{"compound": "NiSSe", "space_group": "#166", "method": "rVV10", "remark": "without LO-TO splitting", "top zone-centre optical mode [cm^-1]": 277}
{"compound": "potassium manganese chloride KMnCl3", "space_group": "#11", "method": "MACE-MPA-0 (machine-learned potential)", "remark": "not the ground state; without LO-TO splitting", "top zone-centre optical mode [cm^-1]": 320}
{"compound": "Ca-Pt-Pd-In compound CaPtPdIn", "space_group": "#216", "method": "PBEsol", "remark": "without LO-TO splitting", "top zone-centre optical mode [cm^-1]": 233}
{"compound": "yttrium gold aluminum silicide Y3AuAl3Si2", "space_group": "#189", "method": "SevenNet-l3i5 (machine-learned potential)", "remark": "without LO-TO splitting", "top zone-centre optical mode [cm^-1]": 258}
{"compound": "KAuTe2", "space_group": "P4/mbm", "method": "PBEsol", "remark": "without LO-TO splitting", "top zone-centre optical mode [cm^-1]": 182}
{"compound": "ZnTa2O6", "space_group": "Imm2", "method": "PBEsol", "remark": "without LO-TO splitting", "top zone-centre optical mode [cm^-1]": 920}
{"compound": "Nb-Ir-Pd compound Nb5Ir4Pd", "space_group": "#123", "method": "PBEsol", "remark": "without LO-TO splitting", "top zone-centre optical mode [cm^-1]": 233}
{"compound": "Ti-Ag-Zn compound Ti4AgZn", "space_group": "#123", "method": "PBEsol", "remark": "without LO-TO splitting", "top zone-centre optical mode [cm^-1]": 287}
{"compound": "lanthanum platinum copper germanide La2PtCuGe4", "space_group": "#38", "method": "PET-MAD-S 1.6 (machine-learned potential)", "remark": "without LO-TO splitting", "top zone-centre optical mode [cm^-1]": 220}
{"compound": "TiVGe", "space_group": "I4/mmm", "method": "PET-OMat-S (machine-learned potential)", "remark": "without LO-TO splitting", "top zone-centre optical mode [cm^-1]": 314}
{"compound": "CLa3Sb", "space_group": "#194", "method": "PET-MAD-S 1.6 (machine-learned potential)", "remark": "without LO-TO splitting", "top zone-centre optical mode [cm^-1]": 519}
{"compound": "ThOPo", "space_group": "P4/nmm", "method": "rVV10", "remark": "without LO-TO splitting", "top zone-centre optical mode [cm^-1]": 411}
{"compound": "Ti-V-Fe compound Ti2VFe", "space_group": "#123", "method": "r2SCAN", "remark": "without LO-TO splitting", "top zone-centre optical mode [cm^-1]": 314}
{"compound": "Ca-Au-Ga compound CaAuGa", "space_group": "#44", "method": "PET-OMat-S (machine-learned potential)", "remark": "without LO-TO splitting", "top zone-centre optical mode [cm^-1]": 192}
{"compound": "Nb-Ru-Ni-Al compound NbRuNiAl", "space_group": "#119", "method": "PET-OMat-S (machine-learned potential)", "remark": "without LO-TO splitting", "top zone-centre optical mode [cm^-1]": 321}
{"compound": "indium gallium aluminum antimonide InGaAlSb3", "space_group": "#38", "method": "PBEsol", "remark": "without LO-TO splitting", "top zone-centre optical mode [cm^-1]": 191}
{"compound": "La-Sc-Zn compound LaScZn2", "space_group": "#123", "method": "PBEsol", "remark": "without LO-TO splitting", "top zone-centre optical mode [cm^-1]": 198}
{"compound": "CdCs2GeTe4", "space_group": "#121", "method": "PET-MAD-S 1.6 (machine-learned potential)", "remark": "without LO-TO splitting", "top zone-centre optical mode [cm^-1]": 221}
{"compound": "Ti-Ni compound Ti3Ni5", "space_group": "#123", "method": "PBEsol", "remark": "without LO-TO splitting", "top zone-centre optical mode [cm^-1]": 308}
{"compound": "La-Ni compound La2Ni", "space_group": "#12", "method": "PET-OMat-S (machine-learned potential)", "remark": "without LO-TO splitting", "top zone-centre optical mode [cm^-1]": 146}
{"compound": "CaMgAu2", "space_group": "P4/mmm", "method": "PBEsol", "remark": "without LO-TO splitting", "top zone-centre optical mode [cm^-1]": 244}
{"compound": "scandium rhodium arsenide ScRhAs", "space_group": "#189", "method": "PBEsol", "remark": "without LO-TO splitting", "top zone-centre optical mode [cm^-1]": 278}
{"compound": "Ta4MoC4", "space_group": "I4/m", "method": "PBEsol", "remark": "without LO-TO splitting", "top zone-centre optical mode [cm^-1]": 741}
{"compound": "Nb-V-Mo compound NbV2Mo", "space_group": "#123", "method": "PBEsol", "remark": "without LO-TO splitting", "top zone-centre optical mode [cm^-1]": 283}